Computed values

| compound | space group | functional | electrical resistivity at 300 K [micro-ohm cm] | experiment |
|---|---|---|---|---|
| YRu4Sn6 | No. 121 | r2SCAN meta-GGA | 270.0 | - |
| Nb5Ge | Cmmm | r2SCAN meta-GGA | 47.0 | - |
| ZrTaC2 | No. 166 | PBEsol + spin-orbit coupling | 16.0 | - |
| NaAg2 | No. 227 | r2SCAN meta-GGA | 6.0 | - |
| Ti2NbC | No. 12 | r2SCAN meta-GGA | 43.0 | - |
| ZrPd2Pt5 | No. 139 | PBEsol + spin-orbit coupling | 38.0 | - |
| Pt2Te3 | No. 166 | r2SCAN meta-GGA | 27.0 | - |
| L12 ZrPt3 | - | PBEsol + spin-orbit coupling | 12.0 | - |
| Y2NiRu3 | No. 166 | r2SCAN meta-GGA | 37.0 | - |
| dicobalt boride | No. 70 | DFT (PBEsol) | 27.0 | Co2B (I4/mcm): resistivity = 33 μΩ cm (298 K) |
| Zr5CuBi3 | No. 193 | r2SCAN meta-GGA | 51.0 | - |
| thorium monoselenide | No. 225 | PBEsol + spin-orbit coupling | 14.0 | - |
| BaNiSn3 | I4mm | PBEsol + spin-orbit coupling | 20.0 | - |
| WPt | Pmma | PBEsol + spin-orbit coupling | 21.0 | - |
| TiNb3Ga2C2 | P3m1 | r2SCAN meta-GGA | 32.0 | - |
| Mg3TiNi2 | No. 227 | r2SCAN meta-GGA | 29.0 | - |
| PdAuBi2 | No. 164 | PBEsol + spin-orbit coupling | 20.0 | - |
| ScZn2 | No. 194 | r2SCAN meta-GGA | 49.0 | - |
| chromium monoarsenide | No. 194 | DFT (PBEsol) | 55.0 | - |
| GdGa | No. 63 | DFT (PBEsol) | 74.0 | - |
| InNbS2 | No. 187 | r2SCAN meta-GGA | 71.0 | - |
| LaCr4Al8 | No. 139 | DFT (PBEsol) | 87.0 | - |
| PrZn2Al2 | No. 139 | r2SCAN meta-GGA | 13.0 | - |
| MnNi7 | Fm-3m | DFT (PBEsol) | 3.6 | - |
| Sc4RhIr2 | R-3m | PBEsol + spin-orbit coupling | 24.0 | - |
| Nb2MoSn | No. 131 | PBEsol + spin-orbit coupling | 95.0 | - |
| rock-salt thorium monophosphide | - | PBEsol + spin-orbit coupling | 12.0 | resistivity = 34 μΩ cm (rocksalt, 293 K, specimen not of high purity or density) |
| HfRh3Zn2 | No. 164 | r2SCAN meta-GGA | 10.0 | - |
| Rh2As | No. 225 | r2SCAN meta-GGA | 4.5 | - |
| Th3P4-type La3Te4 | - | r2SCAN meta-GGA | 260.0 | resistivity = 250 μΩ cm (300 K) |
| Sc8C3N | No. 166 | r2SCAN meta-GGA | 29.0 | - |
| HoRuSi | No. 62 | r2SCAN meta-GGA | 71.0 | - |